compound & space group & theory & share of daylight that a film 20 nm thick passes [%] \\
\hline
AcCuO3 & Pm-3m & DFT (r2SCAN) & 34 \\